1. near-interface H interstitial in SiO$_2$/Si(111), z = 0.1 Å into a-SiO$_2$ (z = 0 at interface 2), nearest bonded atoms 2 Si at q = +1 and 1 Si at q = -1: r2SCAN (remark: one site in one model; the same calculation in HSE06 missed its lab check) effective correlation energy U for defect charge q = 0 -0.04 eV
2. InGaZnO$_4$ in the amorphous phase, O atom (bonded to 1 In, 1 Ga and 2 Zn; 2.68 Å from the defect) at interstitial H (charge -1; as H on metal; nearest metals Ga at 1.7 Å, Zn at 1.7 Å, Zn at 2.8 Å, Ga at 3.1 Å and Zn at 3.2 Å): HSE06 on r2SCAN geometries (remark: such values missed their lab check; a learned potential made the glass; usually not the lowest form at this charge) NQCC C_Q for ¹⁷O -1.98 MHz
3. splitting of the silicon–bromine bond of SiH(SiH$_3$)$_2$–Br (a cluster mimicking silicon etched with a halogen) by solvent water with assistance from HF, associative pathway, 3 additional explicit waters, etchant concentration 1 mol/L: ωB97M-V/C-PCM//B3LYP-D4 (remark: this method missed its lab check; the change with temperature is unreliable; rough, as its top isn't a saddle) common logarithm of the transition-state theory (TST) rate per bond per second in 1 molar etchant at 80 °C 6.6
4. clean Ru(0001) vs. hydroxylated m-ZrO$_2$(-111) with 4.5 bridging OH/nm², initial uptake of bis(ethylcyclopentadienyl)ruthenium after the inhibitor butanal (100 Pa; a layer with a one-molecule gap in each cell wherever it stays), gas-phase precursor at a pressure of 10 Pa: transition-state theory on rev-vdW-DF2//r2SCAN+rVV10 (no better than guessing on published processes) (remark: this method missed its lab check on sticking probabilities; first steps on ideal surfaces, not a film's selectivity; this approach missed its lab check on selectivity; uptake on Ru(0001) may be too high; uptake on ZrO2 is rough) decadic logarithm of the uptake rate ratio r(Ru(0001))/r(ZrO$_2$) at 150 °C 16.8, decadic logarithm of the uptake rate ratio r(Ru(0001))/r(ZrO$_2$) at 250 °C 14.2, decadic logarithm of the uptake rate ratio r(Ru(0001))/r(ZrO$_2$) at 350 °C 12.1
5. bare Ag(111), ordered monolayer of the thiol C8H18S (R-SH → RS* + ½ H2, R = octyl): rev-vdW-DF2 (remark: not checked against measurements; without the metal adatoms that real thiolates bind; a small difference, which magnifies errors) grafting energy per additional molecule between grafting densities of 3.97 and 4.63 nm⁻² (negative = favourable) -1.5 eV, grafting energy per additional molecule between grafting densities of 4.63 and 5.56 nm⁻² (negative = favourable) -1.0 eV
6. bare Ru(0001), reaction HfCl4 → HfCl3* + Cl* at a full inhibitor layer of trimethylamine (bound by NMe3 → C3H8N* + ½ H2; 3.2 per nm²), less one molecule per cell,, 1.57 nm² cell, gas at 10 Pa: transition-state theory on r2SCAN+rVV10 (remark: not checked against measurements; with estimated vibrations) activation energy for reaction out of the adsorbed state from the Arrhenius equation at 250 °C 0.42 eV, log₁₀ of the Arrhenius prefactor for the surface reaction starting from the adsorbed state, in s⁻¹, at 250 °C 13.1, log10 k$_{fwd}$ (k$_{fwd}$ in s⁻¹, adsorbed reactant) at 250 °C 9.1, log10 of the reverse rate constant in s⁻¹ at 250 °C 10.1, log10(forward TOF / s⁻¹) at 250 °C, without the back reaction 4.1
7. aqueous Si(OH)F$_2$-OSi(OH)$_3$ + HF$_2$⁻ reaction (Si–O cleavage, SiO$_2$ cluster model), associative pathway, 3 additional explicit waters, etchant concentration 1 mol/L: ωB97M-V/SMD//B3LYP-D4 (remark: this method missed its lab check; in ωB97M-V/SMD it lies below a neighboring minimum, so is no barrier from that side) relative Gibbs energy of the third transition state (hydrogen transfer, 25 °C, separated reactants = 0) -8.0 kJ/mol, fourth transition-state free energy with respect to infinitely separated reactants (silicon–oxygen bond cleavage, 25 °C) -10.8 kJ/mol
8. stepped H-terminated 4H-SiC(000-1) surface with bilayer-high steps, reaction CH4(g) + H* → CH3* + H2(g) (exchange with a surface group; the two bonds swap partners) at a surface Si atom at a step's edge, surface supercell of 2.62 nm²: r2SCAN+rVV10 Bader net atomic charge on the reacting Si atom, transition state 2.89 e, Bader net atomic charge on the reacting C atom, transition state -0.46 e
9. Ni$_2$TaAl (Fm-3m), after r2SCAN structural relaxation: r2SCAN (remark: the lattice has imaginary phonons at 295 K in one or more functionals) mean Fermi velocity v$_F$ 4.32 ×10⁵ m/s
10. Al$_3$Sc (Pm-3m), isolated 2.36 nm thick (111) slab, 10 ML thick: PBEsol on rescaled r2SCAN geometries (remark: not checked against measurements) excess energy with respect to bulk at 0 K 0.125 eV/atom, excess energy normalized by the nominal surface area at 0 K 1.39 J m-2
11. Σ9 (114)[1-10] symmetric tilt grain boundary in CsCl-type RhAl: PBEsol + Landauer transport (remark: the same calculation in r2SCAN missed its lab check on pure metals' clean boundaries) resistance-area product 3.55 fΩ m², average reflection probability R 62.1 %, Landauer conductance divided by cross-sectional area 0.1750 ×10¹⁵ S/m²
12. hydroxylated α-Al2O3(0001), with 15.3 bridging OH per nm², surface Al atom (bonded to 5 O, and to N of the adsorbate; 0.9 Å below the adsorbate-free surface's top heavy atom) beside the adsorbed product of the step OH* + aniline → NHPh* + H2O, coverage 0.73 per nm²: HSE06 ΔSCF on r2SCAN+rVV10 geometries (remark: its calibration, in a metal, may not carry over; the product may have lower forms) Al 2p3/2 binding energy (referenced to the vacuum level of the adsorbate-free surface, calibrated to one measured line) 77.09 eV
13. Si_Ru substitution at the Σ3 (111)[1-10] STGB in CsCl-type RuAl, 6.49 solutes per nm² of boundary: r2SCAN closest Si-Ru approach 2.30 Å, closest Si-Al approach 2.62 Å, net Bader charge of the Si solute atom -0.58 e, GB expansion along the plane normal, referenced to the clean GB 0.11 Å
14. 1,3-dimethylimidazol-2-ylidene adsorbed on Co(0001), with a full layer of H in fcc hollows, coverage 1.19 per nm², intact: r2SCAN+rVV10 (remark: not checked against measurements; at best metastable, as a reacted form is lower in r2SCAN+rVV10; a bond of the surface opens) adsorption energy, negative when adsorption is favourable -0.99 eV
15. one He atom on free-standing graphene with a Stone-Wales defect, at the penetration transition state: r2SCAN+rVV10 membrane deformation energy 0.67 eV, total spin moment M$_s$ 0.00 μB
16. SiHI3 adsorbed on Si/Ti-terminated C54-TiSi2(131) (axes a < b < c): r2SCAN+rVV10//rev-vdW-DF2 (remark: the same calculation in rev-vdW-DF2 missed its lab check; an adsorbate has partly split; some starts fell apart, so it may be short-lived) surface binding energy of the adsorbate, E$_b$ (negative if bound) -2.51 eV, ΔE$_{form}$ with HI, SiH$_4$ and H$_2$ gases as the energy reference -4.61 eV
17. amorphous In-Zn oxide (In:Zn = 1:1), O atom (bonded to 2 In and 2 Zn; 3.74 Å from the defect) at an O vacancy (charge +2; the missing O was bonded to 4 In; nearest metals In at 1.8 Å, In at 2.3 Å, In at 2.7 Å, In at 2.7 Å and In at 3.4 Å): HSE06 on r2SCAN geometries (remark: such values missed their lab check; a learned potential made the glass; the structure isn't a minimum in HSE06; includes a lasting rearrangement of the glass; the sign means little, as η is near 1) NQCC C_Q for ¹⁷O 4.04 MHz
18. monoclinic HfO$_2$, molybdenum at an interstitial site, total magnetic moment 1 μB for q = +3 and 2 μB for q = +2, metastable configuration at q = +2: r2SCAN (remark: a lower electronic state was found; the host also self-traps holes; such barriers missed their lab check, and real ones can be far lower) classical hole trapping barrier from configuration-coordinate potential energy curves, defect charge +2 before capture 0.50 eV, hole capture barrier from Marcus theory (initial charge state +2) 0.25 eV
19. gas-phase reaction Ti(OH)(OMe)3 → Ti(OH)(OMe)2 + OMe: ωB97M(2)//PBE0-D3(BJ) (remark: not checked against measurements) bond strength as the dissociation enthalpy at T = 298 K 391.8 kJ/mol
20. the gas-phase dissociation RhF(CO)2 → RhF(CO) + CO: CCSD(T)//ωB97X-D3(BJ) (remark: not checked against measurements; a ground state's spin is unsure) bond dissociation energy at 0 K 1.93 eV
21. In-Ga-Zn oxide (amorphous, 3:1:2 metal atomic ratio), O atom (bonded to 2 In and 1 Zn; 3.15 Å from the defect) at an O vacancy (charge +2; the missing O was bonded to 1 In, 1 Ga and 2 Zn; nearest metals Zn at 2.3 Å, In at 2.7 Å, Zn at 2.7 Å, Ga at 2.9 Å and Ga at 3.3 Å): HSE06 on r2SCAN geometries (remark: such values missed their lab check; a learned potential made the glass) NQCC C_Q for ¹⁷O 4.76 MHz
22. diamond cubic Si (Fd-3m), nickel at an interstitial site, neutral defects, 1 × 10²⁰ cm⁻³, 300 K, RTA: HSE06 (partly with r2SCAN force constants) + T-matrix and Boltzmann transport (remark: the same calculation in r2SCAN missed its lab check; rough, as an atom is too loosely held to be harmonic) frequency up to which the spectral thermal conductivity integrates to 50% of κ$_{lat}$ 1.9 THz, mean free path below which phonons carry 50% of the heat 710 nm
23. an isolated pair of neutral Br and I atoms, lowest electronic state found, relative to the separate atoms: scalar-relativistic r2SCAN (remark: not checked against measurements) interaction energy at a separation of 1.3 Å 70.01 eV, interaction energy at a separation of 1.4 Å 46.88 eV, interaction energy at a separation of 1.5 Å 30.76 eV, interaction energy at a separation of 1.6 Å 19.59 eV, interaction energy at a separation of 1.8 Å 6.702 eV, interaction energy at a separation of 2 Å 0.908 eV
24. the gas-phase ion-pair formation e⁻ + ZrCl3(OtBu) → ZrCl3⁻ + OtBu⁺ (rearranged) + e⁻: ωB97M-V//ωB97X-D3(BJ) (remark: not checked against measurements; a ground state's spin is unsure) thermodynamic threshold (T = 0 K) 9.54 eV
25. reaction MoO2(CH3C(O)CHC(CH2)O)(acac)* → MoO2(acac)* + CH3C(O)CHC(CH2)O* on Mo(321), acac: acetylacetonate: RPBE//rev-vdW-DF2 (remark: this method puts whole depositions too far uphill) reaction energy with each species adsorbed separately -1.26 eV
26. Σ27 (115)[1-10] symmetric tilt grain boundary in fcc Cu: LAK + Landauer transport (remark: the same calculation in r2SCAN missed its lab check; may depend on the cell's size; the boundary changed form in its last relaxation) resistance-area product 0.124 fΩ m², average reflection probability R 12.3 %, Landauer conductance divided by cross-sectional area 0.9885 ×10¹⁵ S/m²
27. Al (Fm-3m), isolated 1.15 nm thick (111) slab, thickness: 5 atomic layers, top-side adsorbate: ordered O at 7.3 atoms/nm², temperature: 300 K, transport direction: [10-1]: r2SCAN (remark: not checked against measurements) ballistic Landauer conductance per width 12.4 G₀/nm, ballistic conductance per unit cross-sectional area 0.833 ×10¹⁵ S/m², bulk-normalized ballistic conductance per area 0.607, (σ/τ)/(σ/τ)_bulk at equal constant τ 0.349, ballistic conductance relative to the clean film along the same crystal direction 0.603
28. the gas-phase reaction SiF3(NEtMe) → SiHF3 + MeN=CHMe: transition-state theory on ωB97M-V//PBE0-D3(BJ) (remark: not checked against measurements) base-10 logarithm of the high-pressure limiting rate constant (in s⁻¹) at 200 °C -19.5, base-10 logarithm of the high-pressure limiting rate constant (in s⁻¹) at 300 °C -13.8, base-10 logarithm of the high-pressure limiting rate constant (in s⁻¹) at 400 °C -9.7
29. gas-phase reaction e + CrBr → Cr⁺ + Br + 2e: r2SCAN-D4//ωB97X-D3(BJ) (remark: not checked against measurements; includes a large, rough spin-orbit shift) thermodynamic threshold (T = 0 K) 10.64 eV
30. hexagonal La$_2$O$_3$ (P-3m1), zinc-for-lanthanum substitution: r2SCAN (remark: this charge state isn't settled) QTAIM charge of the Zn atom with the defect in the +2 charge state 1.30 e
31. Fe on In's site near the interface of amorphous Al2O3 on bixbyite In2O3(001), 3.7 Å into the bixbyite In2O3 from interface 1: HSE06 (remark: one site in one model; this method missed its lab check) thermodynamic charge transition level ε(+1/0) above the valence-band maximum of bixbyite In$_2$O$_3$ 0.53 eV
32. argutite (GeO$_2$), titanium-for-germanium substitution, net magnetization 0 μB (q = 0), 1 μB (q = -1): r2SCAN (remark: one charge would lose its carrier to a band) mass-weighted lattice relaxation ΔQ between the 0 and -1 charge states 0.83 amu^½ Å, ΔR$_{max}$ between charge states 0 and -1 0.06 Å